Calculated properties

| Formula | Space group | System | Functional | Remark | Result |
|---|---|---|---|---|---|
| Nb1 Si2 | P6222 | randomly located niobium vacancy defects (V_Nb), 17% of Nb sites, equivalent to 5.8 per 100 total lattice sites | r2SCAN on PBEsol geometries | - | estimated relative weight of Nb states in the Fermi-level PDOS 76 %; estimated relative weight of Si states in the Fermi-level PDOS 24 % |
| Ni1 Si2 | Fm-3m | N atoms randomly occupying interstitial sites, defect-to-lattice-site ratio 5.8:100 | r2SCAN on PBEsol geometries | not fully relaxed | estimated relative weight of Ni states in the Fermi-level PDOS 65 %; estimated relative weight of Si states in the Fermi-level PDOS 32 %; estimated relative weight of N states in the Fermi-level PDOS 3 % |